Computed values

A C atom (in CH2In; bonded to 2 H and In) of the adsorbed product of the step O-InMe2* → O-In(CH2)* + CH4 (earlier: InMe3 binds at O-H and loses Me as CH4) on SiO2(101) (α-cristobalite, single SiOH: 4.9 nm⁻²) (coverage 0.61 per nm²) was studied in r²SCAN ΔSCF on r²SCAN+rVV10 geometries (remark: its lab check passed, but had no case like this; the product may have lower forms), where its core-level C 1s binding energy (from the vacuum level of the adsorbate-free surface, calibrated to one measured line) equals 288.37 eV. Within r²SCAN+rVV10, a β-Ga2O3 film (C2/m phase, (010) orientation, free-standing, 10 cation layers) (indexed on a 12.2 × 3.0 × 5.8 Å cell, with 2 × (3 O replaced by 2 N) on each face per 69 Å² cell) (remark: not checked against measurements; it may have no barrier to the lower form; only metastable) is found to have an effective coordination number in cation layer 1 (counted from the face with the higher vacuum level) of 3.3, an effective coordination number in cation layer 2 (counted from the face with the higher vacuum level) of 4.1, an effective coordination number in cation layer 3 (counted from the face with the higher vacuum level) of 4.4, an effective coordination number in cation layer 4 (counted from the face with the higher vacuum level) of 4.8, an effective coordination number in cation layer 5 (counted from the face with the higher vacuum level) of 4.9 and an effective coordination number in cation layer 6 (counted from the face with the higher vacuum level) of 4.9. The reaction CCl4(g) → CCl3* + Cl* (dissociative adsorption; CCl3 goes to the As atom and Cl to the Ga atom) at two bonded surface atoms (bare Ga and bare As) on GaAs(110) surface without adsorbates (1.35 nm² cell) was studied in r²SCAN+rVV10 (remark: not checked against measurements), where its adsorption energy before reaction (negative if bound) equals -0.45 eV and its reaction energy (from the separated reactants to the product) equals -2.12 eV. the reaction Al(CH3CH(CH2)CH3)2(Cp)* → Al(CH3CH(CH2)CH3)(Cp)* + CH3CH(CH2)CH3* on Al/Rh-terminated RhAl(110) was studied in harmonic transition-state theory on rev-vdW-DF2 (remark: this method missed its lab check on barriers; an adsorbate's ring lies on the surface, and has nearly left its metal), where its log10 of the forward rate constant in s⁻¹ (200 °C) equals 7.6, its log10 of the forward rate constant in s⁻¹ (300 °C) equals 8.3, its log10 of the forward rate constant in s⁻¹ (400 °C) equals 8.9 and its log10 of the backward rate constant in s⁻¹ (300 °C, per site at unit coverages) equals 6.3. A Zn atom (with a share of the trapped electrons; neighbours O at 1.94, 1.98 and 1.99 Å; nearest metal Zn at 2.39 Å; 3.46 Å from the defect) at interstitial H (charge -1; as a hydroxyl; nearest metals Zn at 2.2 Å, Zn at 2.4 Å, Ga at 2.4 Å, Zn at 2.7 Å and Zn at 2.8 Å) in amorphous In-Ga-Zn-O (In:Ga:Zn = 1:3:6) was studied in r2SCAN (remark: a learned potential made the glass; metals trap two of the electrons, and in HSE06 such forms are almost never as stable as charge +1; includes a lasting rearrangement of the glass), where its gain of s electrons in the atom's sphere (relative to the same atom without the defect) equals 0.06. Ti-site Ag in antiferrodistortive strontium titanium trioxide (charge -1, spin 1, about C1 symmetry, nucleus: Ti with 6 O at 1.88 to 2.04 Å, 3.94 Å from the atom with the most spin) was studied in r²SCAN on HSE06 geometries (remark: some of the distortion may be the host's own), where its net spin on the atom (in its Voronoi cell) equals 0.021 electrons. Within transition-state theory with Eckart tunneling on ωB97M-V//ωB97X-D3(BJ), Rh(C2H4)(acac) + HF → RhH(C2H4)(acac)F (gas phase, oxidative addition) (acac: acetylacetonate) (remark: this method missed its lab check on rates; may be far slower at low pressure) is found to have a log10 of the rate constant in cm³ molecule⁻¹ s⁻¹ (100 °C, high-pressure limit) of -15.4, a log10 of the rate constant in cm³ molecule⁻¹ s⁻¹ (200 °C, high-pressure limit) of -14.9, a log10 of the rate constant in cm³ molecule⁻¹ s⁻¹ (300 °C, high-pressure limit) of -14.6 and a log10 of the rate constant in cm³ molecule⁻¹ s⁻¹ (400 °C, high-pressure limit) of -14.3. Within r²SCAN on HSE06 geometries, a complex of the Si vacancy and Ge-site Sn in zincblende GeSi (an ordered alloy, charge -1, spin 1/2, about Cs symmetry, nucleus: Ge with 3 Si at 2.39 to 2.45 Å and 1 Sn at 3.02 Å, with the most spin, mean of 2 alike) (remark: sensitive to the k-mesh) is found to have a net spin on the atom (in its Voronoi cell) of 0.170 electrons. Within optB86b-vdW, the bilayer with ZrS2 below and SnSSe above, AbC BaC stacking, SnSSe layered Se-Sn-S from the bottom (sites lettered from the bottom, anions in capitals, strained to a common lattice) (remark: not checked against measurements) is found to have an electrostatic potential step (vacuum above minus below) of -305.2 mV, an interlayer shear mode of rigid layers of 12.9 cm-1 and an interlayer breathing mode of rigid layers of 33.9 cm-1. Within r²SCAN ΔSCF on r²SCAN+rVV10 geometries, a Cl atom (bonded to 3 Ta of the surface; one of 2 alike) of the adsorbed product of the step WCl4* → WCl3* + Cl* (earlier: WCl5 dissociates at its bond to Cl) on Ta(110) (clean surface) (coverage 0.81 per nm²) (remark: not checked against measurements; the product may have lower forms) is found to have a core-level Cl 2p3/2 binding-energy shift (relative to Cl bonded to H in gaseous HCl, after adding the adsorbate-free surface's work function) of -2.80 eV, an initial-state part of the Cl 2p3/2 shift (relative to Cl bonded to H in gaseous HCl, after adding the adsorbate-free surface's work function) of 1.43 eV and a final-state (screening) part of the Cl 2p3/2 shift (relative to Cl bonded to H in gaseous HCl, after adding the adsorbate-free surface's work function) of -4.23 eV. The reaction Si-H* + W(NtBu)2(NMe2)2 → Si-NMe2* + WH(NtBu)2(NMe2) (ligand's swap with surface hydrogen) on 2×1-reconstructed Si(100) surface with each dimer atom capped by a single hydrogen atom (1.18 nm² cell) was studied in HSE06-D3(BJ)//r²SCAN+rVV10 (remark: its k-points omit Γ, so the gap may be too wide), where its lowest unoccupied level of the slab (after the step, with any gaseous product gone, relative to vacuum) equals -3.13 eV. interstitially incorporated O close to where an amorphous Al2O3 film meets a single layer of MoS2 (0.4 Å into the monolayer MoS2 from interface 1, bonded to 1 S at charge 0, bonded to 2 Al + 1 H at charge -2) was studied in HISS (remark: one site in one model; includes a wider rearrangement of the stack; the defect moves or rebonds away from this site; not converged with the cell's size; its depth differs with its charge; the same calculation in HSE06 missed its lab check), where its effective correlation energy U (charge -1) equals -2.27 eV. Cl2 adsorbed on bare bixbyite Y2O3(111) (coverage 0.52 per nm², reacted: split into Cl (on O) and Cl (on Y), 1 Cl-Cl bond opened) was studied in RPBE-D3//r²SCAN+rVV10 (remark: not checked against measurements; other products may be lower), where its reactive adsorption energy from the gas (negative if exothermic) equals -2.35 eV. the reaction Cu(hfac)(cod)* → Cu(cyclo[CH2CH2CHCHCH2CHCHCH])(hfac)* + H* on Al-terminated θ-CuAl2(001) precovered with 21.9 Cu per nm² (1.83 nm² cell, cod: 1,5-cyclooctadiene, hfac: hexafluoroacetylacetonate) was studied in rev-vdW-DF2 (remark: this method missed its lab check on clean surfaces' barriers; the barrier may be far too high, as the path may not begin at the reactant's lowest pose; counts from the reactant's rearranged layer; the top may be too high, as its layer is in a higher form than the reactant's; the layer is metastable; it binds differently on the clean surface), where its energy of the transition state less that on the clean surface, both relative to the gas equals 0.83 eV. Within HSE06, Sn-site Y in rutile tin(IV) oxide (P42/mnm) (charge +1, spin 1, about C2v symmetry, nucleus: Sn with 6 O at 2.04 to 2.09 Å, 3.66 Å from the atom with the most spin, mean of 4 alike) is found to have a net spin on the atom (in its Voronoi cell) of 0.000 electrons. A complex of Hf-site Zr and Hf-site Ti in HfO2 (hafnium(IV) oxide) (Pca21) (charge +1, spin 1/2, about C1 symmetry) was studied in HSE06 (remark: a lower, rearranged state exists; the electron may be partly the host's own), where its net spin on all the Hf atoms equals -0.02 electrons, its net spin on all the O atoms equals 1.06 electrons, its net spin on all the Ti atoms equals -0.04 electrons and its net spin on all the Zr atoms equals 0.00 electrons. The etch step (*Ge)2(*GeH)Ge(OH) + HF(g) + H2O(g) → (*Ge)2GeF(OH) + *GeH2 + H2O(g) (HF breaking the Ge-Ge dimer bond, with H2O as the proton's relay) on Ge(100)-(2×1), with one OH and one H on each dimer, and every OH on the same side of the row (at the Ge that starts bonded to O at 1.80, Ge at 2.44, Ge at 2.45 and Ge at 2.51 Å, whose 2.51 Å bond breaks, 1.28 nm² cell) was studied in HSE06-D3(BJ)//r²SCAN+rVV10 with a ωB97M-V cluster correction (remark: r2SCAN+rVV10 missed its lab check on barriers; a higher saddle may lie on the way), where its activation barrier (from the adsorbed state) equals 2.20 eV, its transition-state energy (relative to the separated reactants) equals 0.77 eV and its reverse barrier (from the adsorbed products) equals 1.89 eV. Within r²SCAN with a full core hole, an O atom (neighbours Zn at 1.87 Å (which has 4 O), Zn at 1.91 Å (4 O), Zn at 1.93 Å (4 O)) in amorphous ternary oxide containing gallium and zinc in a mole ratio of 1 to 5 (defect-free, quenched sample 2, 1 eV broadening, energy scale calibrated to ZnO's measured peak) (remark: not checked against measurements; a learned potential made the glass) is found to have a peak cross-section of the O K-edge absorption (1st of 3 peaks) of 0.77 Mb, a peak cross-section of the O K-edge absorption (2nd of 3 peaks) of 1.09 Mb and a peak cross-section of the O K-edge absorption (3rd of 3 peaks) of 0.47 Mb. A Ga atom (with a share of the trapped electrons; neighbours O at 1.86 and 1.94 Å; H at 1.59 Å; nearest metal Zn at 2.39 Å; 1.39 Å from the defect) at an O vacancy with one H 2.4 Å away (charge -1; as H on metal; the missing O was bonded to 1 Ga and 2 Zn; the metals nearest to the vacant site are Ga at 1.4 Å, Zn at 1.6 Å, Zn at 1.7 Å, Ga at 3.3 Å and Ga at 3.4 Å) in amorphous ternary oxide containing gallium and zinc in a mole ratio of 1 to 1 was studied in HSE06 on r²SCAN geometries (remark: such values missed their lab check; a learned potential made the glass; metals trap two of the electrons), where its quadrupole coupling C_Q of ⁷¹Ga equals 21.0 MHz and its field-gradient asymmetry η equals 0.66. Within LAK on r²SCAN geometries, an O atom (bonded to 2 Ga and 1 Zn at 1.82 to 2.28 Å) in amorphous ternary oxide containing gallium and zinc in a mole ratio of 5 to 1 (defect-free, quenched sample 5) (remark: such values missed their lab check; a learned potential made the glass) is found to have a quadrupole coupling C_Q of ¹⁷O of 4.61 MHz. A complex of Hf-site Sr and O-site N in HfZrO4 (hafnium zirconate) (Pc) (polar orthorhombic phase, Hf and Zr in alternate (001) planes, charge +2, spin 1/2, on the O site with 2 Hf and 1 Zr at a mean 2.11 Å, about C1 symmetry, nucleus: Zr with 7 O at 2.05 to 2.44 Å, 3.3 Å from the atom with the most spin) was studied in DD-PBE0 on HSE06 geometries (remark: the isotropic part lacks core polarization), where its axial ⁹¹Zr hyperfine coupling b (A∥ = a + 2b) equals -2.11 MHz. An interstitial C atom in Ge4S3Se (P-1) (an ordered alloy) was studied in DD-RSH-CAM (remark: a lower state may be missing; a charge may not be stable; this method missed its lab check), where its transition level above valence band (+2/+1) equals 0.37 eV, its transition level below conduction band (+2/+1) equals 1.20 eV, its transition level above valence band (+1/0) equals 0.44 eV and its transition level below conduction band (+1/0) equals 1.13 eV. Within HISS + one-dimensional multiphonon theory with HSE06 coupling, a complex of an interstitial H atom and Si-site As in 4H-carborundum (on the quasi-cubic site of Si, net spin 1 μB at charge +1 and 0 μB at charge 0, in a metastable form at charge 0) (remark: one charge is never the lowest (negative U); other routes probably dominate; such values missed their lab check badly, and real capture can be far faster) is found to have a direct multiphonon capture cross-section at 300 K (electron capture at charge +1) of 2.7e-20 cm². Within rev-vdW-DF2, atomic Cl adsorbed on Si-terminated tetragonal WSi2(112) precovered with 7.2 N per nm² (1.24 nm² cell) (remark: the surface itself rearranges) is found to have a shortest bond from adsorbate Cl to surface Si of 2.07 Å.